{"compound": "OsPt3Sb3As3Te2", "space_group": "P21", "system": "neutral V_Sb center", "method": "r²SCAN+rVV10", "vacancy-induced Δμ_tot [Bohr magnetons]": 0.91}
{"compound": "Rb7CaSbTe3", "space_group": "Immm", "method": "r²SCAN+rVV10", "volume [Å³/atom]": 48.5}
{"compound": "BaCa2B12O21", "space_group": "Pm", "method": "r2SCAN meta-GGA", "volume [Å³/atom]": 8.4}
{"compound": "Pd3Sb", "space_group": "Pm-3m", "method": "r2SCAN meta-GGA", "volume [Å³/atom]": 16.3}